Crystal, Symmetry, System, Theory, Remark, Result
TaAuAl, "P4/nmm, no. 129", "(001)-oriented surface, slab thickness = 8.7 Å", r2SCAN+SOC, -, surface energy σ 1.14 J/m2
CaCu2SiS4, "I-42m, no. 121", "neutral Ar_{i}, 32-atom supercell, elemental reference states", HSE06 hybrid DFT, doubtful: it includes the strain energy of another functional's geometry, E_f 3.21 eV
ZnAl, "P4/mmm, no. 123", "(110)-oriented surface, slab thickness = 6.0 Å", DFT (PBEsol), -, mean density of states in a window of roughly ±0.2 eV centred on E_F 0.454 states/eV per atom
CoCuSn2, P-6m2, "(11-20) surface, 10.0 Å film", HSE12s, -, magnetization M 0.47 μ_B/atom
Al4NP3, "R3m, no. 160", "Sb_{P} (site 3 of 3), 1 in every 12 substituted", r2SCAN meta-GGA, -, "lattice parameter along the a axis 3.720 Å; cell parameter along the c axis 36.67 Å; doped-site bond distance d_avg, averaged over the 4 nearest neighbours 2.518 Å; volumetric strain based on volume per atom 2.589 %"
FeRhCoGa, "F-43m, no. 216", "(110)-oriented surface, slab thickness = 6.2 Å", HISS, "doubtful: the cells may be in different spin or electronic states, so their differences needn't come from the stated change", work function φ 4.57 eV
TaNb3AsP3, "Cm, no. 8", "N_{P} (site 5 of 6), 1 in every 12 substituted", MACE-MPA-0 (machine-learned potential), -, substitution energy E_sub 1.67 eV
Ga3Al4P6As, Cm, "neutral Ga vacancy (site 1 of 3), 28-atom cell", PBEsol+D3, "doubtful: the moment doesn't fit the electron count, so bands are partly filled on this k-mesh", cell spin magnetic moment 1.268 Bohr magnetons; maximum local spin moment 0.397 Bohr magnetons
BaBi2O6, "Fddd, no. 70", "(010)-oriented surface, slab thickness = 6.1 Å", DFT (PBEsol), -, valence band maximum below the vacuum level 6.17 eV
NbRu3, "I4/mmm, no. 139", "(100)-oriented surface, slab thickness = 3.8 Å", r2SCAN meta-GGA, -, work function φ 4.18 eV
BaAl2O4, P6322, "Pb substituting for Al, 25% Pb", DFT-LDA, "doubtful: the moment doesn't fit the electron count, so bands are partly filled on this k-mesh", cell spin magnetic moment 0.599 Bohr magnetons; maximum local spin moment 0.124 Bohr magnetons
CsCu5Se3, "Pmma, no. 51", "(100)-oriented surface, slab thickness = 19.8 Å", r2SCAN meta-GGA, -, electron affinity (EA) 4.14 eV
PbGe2Br6, C2/m, "sheet, 2 layers", r2SCAN+rVV10, -, calculated minimum vertical band gap 2.794 eV
In2PAs, "Pca2_1, no. 29", "neutral As_{In} (next to 1 As and 3 P), 32-atom supercell, elemental reference states", r2SCAN meta-GGA, -, E_f 1.42 eV
Nb5WMn4, P4/mmm, "(110) surface, 4.3 Å film", r2SCAN meta-GGA, -, average nearest-neighbor distance ⟨d_NN⟩ 2.422 Å; slab thickness d between the centres of the outermost atoms 2.359 Å; minimum distance between any two atoms 2.394 Å
IrPtCo6Si4, "Pm, no. 6", -, MACE-MPA-0 (machine-learned potential), -, Voigt–Reuss–Hill shear modulus 83.11 GPa; E_Hill 223.4 GPa; Γ-point frequency of the computational cell's topmost phonon branch 387.8 1/cm; energy relative to the composition-weighted average of IrCo3Si2 and PtCo3Si2 in their Pmc21 forms 0.942 meV per atom; Poisson's ratio ν_H in the Hill approximation 0.344; aggregate compressional wave velocity V_P 5.877 km s⁻¹
YScIn2N4, P21/m, -, HSE06 hybrid DFT, -, lattice parameter along the a axis 5.677 Å; b-axis lattice constant 3.312 Å; cell parameter along the c axis 10.95 Å; volumetric mass density 6.860 g/cm^3; average nearest-neighbor distance ⟨d_NN⟩ 2.296 Å; β (conventional cell) 99.36 deg
SrMgAlSn2, "I-4m2, no. 119", -, r2SCAN+D3(BJ)+SOC, -, mean density of states in a window of roughly ±0.4 eV centred on E_F 0.316 states/eV per atom
Ti3Pd5, "Ibam, no. 72", -, DFT (PBEsol), doubtful: it relaxed to a cell whose proportions differ from the given one's by over 8%, mean density of states in a window of roughly ±0.4 eV centred on E_F 0.785 states/eV per atom
NiSeS, "P2_13, no. 198", "(001)-oriented surface, slab thickness = 8.5 Å", DFT-LDA, doubtful: it includes the strain energy of another functional's geometry, surface energy σ 0.67 J/m2
SrCoO6At, P312, -, OFR2, -, calculated minimum vertical band gap 1.171 eV
Zr6RuSe2, "P-62m, no. 189", -, HSE06 hybrid DFT, -, Debye temperature (elastic) 366.1 K
SrCaMgP2, -, "(110)-oriented film, film thickness ~8 Å, plane indexed on the ordered lattice, Hg replacing the outermost Ca atoms", MGGAC, -, calculated band gap E_g 1.52 eV
TiSiNbGe3, "C2, no. 5", "(100)-oriented surface, slab thickness = 8.6 Å", rev-vdW-DF2, -, mean density of states in a window of roughly ±0.2 eV centred on E_F 0.577 states/eV per atom
CuAlSSe, "Ama2, no. 40", -, DFT (PBEsol), -, ΔE_f -0.67 eV/atom
Ca3Ag4Al7, P-1, "neutral Al vacancy (10-fold site), 28-atom cell, from the pure elements", HSE06 hybrid DFT, doubtful: it includes the strain energy of another functional's geometry, E_f 1.32 eV
MnCoFe3Ni3, "I4mm, no. 107", -, MACE-MPA-0 (machine-learned potential), -, ΔE_f 0.01 eV/atom
Al5P3As2, Cm, "(010) surface, 7.8 Å film", HSE06 hybrid DFT, -, electron affinity (EA) 4.13 eV
MgLaSn, "P6_3/mmc, no. 194", -, r2SCAN meta-GGA, -, lattice parameter along the a axis 4.979 Å; cell parameter along the c axis 7.793 Å
Sr3As2, "Immm, no. 71", "(010)-oriented surface, slab thickness = 6.0 Å", HSE06 hybrid DFT, -, surface energy σ 0.40 J/m2
MgCrO3, "R-3, no. 148", "Sc_{Cr}, 1 in every 8 substituted", DFT (PBEsol), -, substitution energy E_sub -3.35 eV
Po, Pm-3m, "(311) surface, 8.0 Å film", r2SCAN+D3(BJ), -, work function φ 4.29 eV